DFT results

Crystal & Symmetry & Case & Functional & Remark & Result \\
\hline
a 4-atom Fe cluster on α-cristobalite SiO2(101) with 4.9 F per nm² & - & lowest flat-lying form & r²SCAN+rVV10 & - & shortest Fe-Fe internuclear distance in the cluster 2.22 Å; minimum distance to surface F atoms 2.43 Å; cluster net charge from Bader analysis 0.15 e; net Hirshfeld spin moment of the cluster 13.9 μB; cluster/support interaction energy with the isolated cluster kept at its adsorbed geometry (positive for attraction) 0.52 eV \\
clean Si(100)-p(2×2) buckled-dimer surface after addition of 6.8 HCl per nm² & - & recoil ejection of H from the surface, momentum imparted along the outward normal to H lying 1.87 Å below the uppermost atom and held to the surface by 1 H-Si bond, 1.18 nm² surface cell at 0 K & RPBE on r²SCAN geometries & the same calculation in r2SCAN missed its lab check on differences between elements' cohesive energies & frozen-geometry removal energy E$_{rem}$ of neutral H 3.26 eV \\
Ir atom inserted into amorphous La$_{2}$Hf$_{2}$O$_{7}$ & - & defect charge +1, ensemble average over cells & r2SCAN meta-GGA & a learned potential made the glass & QTAIM charge of Ir at the start of migration 0.41 e; total spin moment at the initial state (IS) of the hop 0.0 μB; d$_{min}$(Ir–X), X = any atom, migration initial state 2.04 Å; strain energy of the amorphous host at the initial state of the hop 1.41 eV \\
a-In–Ga–Zn–O with cation ratio In:Ga:Zn = 1:2:1 & - & Ga atom (neighbours O at 1.80, 1.85 and 1.86 Å; H at 1.58 Å; nearest metal Zn at 2.98 Å; 1.58 Å from the defect) at an O vacancy with one H 2.4 Å away (charge -1; as H on metal; the missing O was bonded to 3 Ga; the metals nearest to the vacant site are Ga at 1.4 Å, Zn at 2.0 Å, Ga at 2.3 Å, Zn at 3.0 Å and Ga at 3.2 Å) & r²SCAN ΔSCF & not checked against measurements; a learned potential made the glass; metals trap two of the electrons, and in HSE06 such forms are almost never as stable as charge +1; without the cell's charged background, about 0.2 eV higher per unit of positive charge & Ga 2p core-level binding energy shift relative to the Ga average in the defect-free film -0.21 eV \\
(111) surface of germanium with every outermost atom terminated by a single hydrogen atom & - & etch step (*Ge)GeH(OH)2 → *GeH + Ge(OH)2(g) (Ge(OH)2 leaving), 1.25 nm² slab model & HSE06-D3(BJ)//r²SCAN+rVV10 & not checked against measurements & ΔE$_{rxn}$ to the adsorbed (pre-desorption) products 0.68 eV \\
wurtzite GaN & P6$_{3}$mc & complex formed by a gallium vacancy and boron on the gallium site, charge 0, C1 symmetry, atom: the defect's B, with 4 N as neighbours & r2SCAN meta-GGA & the ground state's spin is unsure & on-site force constant along the stiffest axis (all other atoms fixed) 18.9 eV/Å²; on-site force constant along the intermediate principal axis (all other atoms fixed) 15.8 eV/Å²; minimum principal value of the onsite force-constant tensor Φ$_{ii}$ (all other atoms clamped) 14.3 eV/Å² \\
alpha-Al$_{2}$O$_{3}$ & - & complex formed by silicon on the aluminum site and gallium on the aluminum site, charge 0, spin 1/2, about C3 symmetry, nucleus: Al with 6 O at 1.84 to 2.01 Å, 3.31 Å from the atom with the most spin, mean of 3 alike & DD-PBE0 on HSE06 geometries & this charge is never the stable one & ²⁷Al nuclear quadrupole coupling constant (NQCC) -5.26 MHz; spin-up minus spin-down electron count in the atom's Voronoi cell 0.001 electrons \\
A-type La$_{2}$O$_{3}$ & - & complex formed by nitrogen on the oxygen site and germanium on the lanthanum site, charge +1, spin 1/2, on the O site with 4 La at a mean 2.39 Å, about C1 symmetry, nucleus: Ge with 3 O at 1.78 to 1.82 Å and 1 N at 1.83 Å, part of the defect, 1.83 Å from the atom with the most spin & HSE06 hybrid DFT & this charge is never the stable one; the isotropic part lacks core polarization & ⁷³Ge hyperfine principal value A$_{1}$ (ordered by increasing magnitude) 22.1 MHz; germanium-73 hyperfine tensor eigenvalue with the middle absolute value 23.6 MHz; ⁷³Ge principal hyperfine coupling constant (largest in magnitude) 24.3 MHz \\
N_1 on Zr(0001) & - & - & DFT (PBEsol) & the adatom is metastable, as it's lower once it enters or rearranges the surface & shortest adatom–Zr bond length at the global-minimum site 2.03 Å; adatom height at the lowest-energy site, relative to the outermost atom of the clean surface 1.06 Å; adatom local spin magnetic moment, magnitude, by Hirshfeld analysis at the energetically most favourable site 0.00 μB \\
monoclinic HfO$_{2}$ & - & complex formed by a copper interstitial defect and scandium on the hafnium site, spin magnetic moments of 1 and 0 μB in charge states -1 and -2, respectively & DD-r²SCAN & one charge is never the lowest (negative U); such values missed their lab check & E$_{em}$ for electron capture at q = -1 (vertical, if radiative) 0.18 eV; E$_{opt}$ (vertical), electron photoionization to the conduction band from charge -2 2.17 eV \\
clean GaAs(001)-(2×4)β2 & - & reaction Si2H6(g) → SiH3* + SiH3* (dissociative adsorption; SiH3 goes to the Ga atom and SiH3 to the As atom) at a threefold atom at the trench's edge and the dimer atom that it bears (bare Ga and bare As), lateral cell area of 2.55 nm² & RPBE//r²SCAN+rVV10 & not checked against measurements & binding energy before reaction (negative if bound) 0.26 eV; reaction energy relative to the separated reactants -0.29 eV \\
the aqueous cleavage of the Si-Si bond of SiHF2-SiH3 (a cluster model of silicon) by F⁻ with NH4⁺ & - & 3 further explicit waters, etchant at 1 mol/L, its parts already together, associative path & LC-ωPBE-D3(BJ)/SMD//B3LYP-D4 & this method missed its lab check & Gibbs energy of activation at 25 °C taken as the largest increase from the reactants or any preceding minimum on or off the reaction path 88.0 kJ mol⁻¹; log₁₀(k$_{TST}$/s⁻¹) per bond (25 °C, [preassociated etchant] = 1 M) -2.6 \\